Simulation summary

Within DFT (LDA), Te substituting for Sb (site 2 of 5) in Ga2Al4AsSb5 (C2) (1 in 15) (remark: doubtful: it includes the strain energy of another functional's geometry) is found to have a substitutional energy of 0.12 eV.
A Fe_Cu center in Co4CuTa (F-43m) (1 out of 4) was studied in DFT-PBEsol, where its substitutional energy equals -0.10 eV.
Within DFT-r2SCAN, a F_O center (site 2 of 3) in BaCl2O6 (Fdd2) (1 out of 24) is found to have a substitutional energy of -1.29 eV.
A Li_Au center in AuSiY (P31m) (1 out of 9) was studied in mBEEF (remark: doubtful: it includes the strain energy of another functional's geometry), where its substitutional energy equals 0.24 eV.
A Zr_Ir center in CsCl-type AlIr (1 out of 16) was studied in DFT-r2SCAN, where its substitutional energy equals 3.27 eV.
Mn substituting for Sc in MgSc2Si2 (P4/mbm) (1 in 12) was studied in DFT-PBEsol, where its substitutional energy equals 2.43 eV.
Within DFT (LDA), W substituting for Ge (6-fold site) in gamma-Ge3N4 (Fd-3m) (1 in 24) (remark: doubtful: it includes the strain energy of another functional's geometry) is found to have a substitutional energy of 1.54 eV.
Within DFT-r2SCAN, Sb substituting for Sn in Zr5Sn3 (P63/mcm) (1 in 12) is found to have a substitutional energy of -0.46 eV.
A Li_Ag center (site 3 of 3) in Ag5Cu2 (I4/mmm) (1 out of 25) was studied in r²SCAN+D4 (remark: doubtful: it includes the strain energy of another functional's geometry), where its substitutional energy equals -0.38 eV.
S substituting for P (site 4 of 6) in Ga7P6As (Cm) (1 in 12) was studied in PET-MAD-S 1.6+D3(BJ) (machine-learned potential), where its substitutional energy equals -0.19 eV.
Within vdW-DF-cx, a Sn_Bi center in BiKO2 (C2/c) (1 out of 8) (remark: doubtful: it includes the strain energy of another functional's geometry) is found to have a substitutional energy of 0.05 eV.
A Hf_Zr center in Si3Y4Zr (P-31m) (1 out of 4) was studied in DFT-HSE06 (remark: doubtful: it includes the strain energy of another functional's geometry), where its substitutional energy equals 0.21 eV.
A Mo_Ti center (next to 6 Al and 6 Ti) in titanium aluminide (TiAl) (Pmma) (1 out of 16) was studied in DFT-HSE06, where its substitutional energy equals 0.06 eV.
A Cu_Be center in Be2Cl3I (Cm) (1 out of 12) was studied in r²SCAN+rVV10, where its substitutional energy equals 2.85 eV.
Within r²SCAN+D3(BJ)-ATM, Ta substituting for W in WN2 (Fd-3m) (1 in 8) is found to have a substitutional energy of -0.07 eV.
Within optPBE-vdW, a Cd_Zn center in AlY2Zn (Amm2) (1 out of 6) (remark: doubtful: it includes the strain energy of another functional's geometry) is found to have a substitutional energy of 0.17 eV.
Within DFT-r2SCAN, a Ni_Co center in CCo2FeSc (P4/mmm) (1 out of 12) (remark: doubtful) is found to have a substitutional energy of -0.21 eV.
Within PET-OMat-S (machine-learned potential), a Mn_Mg center in D019 Mg3Y (P6_3/mmc) (1 out of 18) is found to have a substitutional energy of 0.91 eV.
A Se_Bi center in anti-K2NiF4-type Bi2Ca4O (1 out of 10) was studied in r²SCAN+SOC (remark: doubtful), where its substitutional energy equals -0.79 eV.
Within DFT-PBEsol, a Se_As center (site 3 of 6) in Al3As6B2Ga (P3m1) (1 out of 24) (remark: doubtful) is found to have a substitutional energy of -0.06 eV.
A C_N center in dicalcium nitride (Ca2N) (R-3m) (1 out of 16) was studied in SCAN+rVV10 (remark: doubtful: it includes the strain energy of another functional's geometry), where its substitutional energy equals 3.74 eV.
A Se_P center (site 3 of 10) in BaP10Si7 (P1) (1 out of 20) was studied in SevenNet-l3i5+D3(BJ) (machine-learned potential), where its substitutional energy equals -0.18 eV.
Within DFT-HSE06, an As_Mg center (4-fold site) in hexagonal magnesium boron nitride (1 out of 18) is found to have a substitutional energy of 5.38 eV.
An I_Te center (next to 1 Hg and 3 Zn) in HgSeTe3Zn3 (P3m1) (1 out of 12) was studied in N12, where its substitutional energy equals 0.91 eV.
A Cd_Cu center in Al3Cu2 (P-3m1) (1 out of 12) was studied in BLYP (remark: doubtful: it includes the strain energy of another functional's geometry), where its substitutional energy equals 1.78 eV.
Within PET-OMAD-S (machine-learned potential), a Hg_Al center in Al2Ge4Sr3 (C2/m) (1 out of 6) is found to have a substitutional energy of 0.30 eV.
Within DFT-PBEsol, Cu substituting for Cd (site 3 of 4) in Cd4Zn2Se3Te3 (P3m1) (1 in 12) is found to have a substitutional energy of 0.83 eV.
Au substituting for Cu (next to 6 Ag and 6 Cu) in Ag2Cu7 (R-3) (1 in 28) was studied in r²SCAN+SOC (remark: doubtful: it includes the strain energy of another functional's geometry), where its substitutional energy equals -0.05 eV.
Within DFT (LDA), a Sb_Bi center (8-fold site) in Bi3CuHf2 (P-4m2) (1 out of 12) (remark: doubtful: it includes the strain energy of another functional's geometry) is found to have a substitutional energy of -0.68 eV.
Within DFT (LDA), Br substituting for I (site 2 of 3) in Ta3TeI7 (P63mc) (1 in 28) (remark: doubtful: it includes the strain energy of another functional's geometry) is found to have a substitutional energy of -0.54 eV.
A Te_As center (site 3 of 5) in Al3As5In3P (Pm) (1 out of 10) was studied in MACE-MPA-0+D3(BJ) (machine-learned potential), where its substitutional energy equals 0.24 eV.
Within DFT-r2SCAN, a Zn_As center (9-fold site) in As4CaPd6 (P-6m2) (1 out of 12) is found to have a substitutional energy of -0.69 eV.